When Ta2Mn3Si (P63/mmc) is calculated with DFT-r2SCAN, the gain of a non-collinear order over the lowest collinear one is 0.0 meV per magnetic atom, the gain of a non-collinear order with the crystal held is 0.0 meV per magnetic atom, the gain of a non-coplanar order over the lowest flat or collinear one is 0.0 meV per magnetic atom, the gain of the lowest order found, collinear or not, over the try's own is 0.0 meV per magnetic atom, the net moment per magnetic atom with spins free to turn is 0.00 μB and the magnetisation with spins free to turn is 0.00 T.
When Mn4FeGa (C2/m) is calculated with DFT-r2SCAN, the gain of a non-collinear order over the lowest collinear one is 0.0 meV per magnetic atom, the gain of a non-collinear order with the crystal held is 0.0 meV per magnetic atom, the gain of a non-coplanar order over the lowest flat or collinear one is 0.0 meV per magnetic atom, the gain of the lowest order found, collinear or not, over the try's own is 0.0 meV per magnetic atom, the net moment per magnetic atom with spins free to turn is 0.00 μB and the magnetisation with spins free to turn is 0.00 T.